According to r²SCAN, dissolved Na in Pd2Si (palladium silicide) [P-62m, No. 189] (chemical potentials bounded by the elemental phases or spontaneous vacancy formation, competing compounds not considered) (remark: this method missed its lab check) has an equilibrium activation energy of diffusion by Pd vacancies, from its most stable site (Pd-rich) of 3.87 eV and an equilibrium activation energy of diffusion by Pd vacancies, from its most stable site (Si-rich) of 1.60 eV.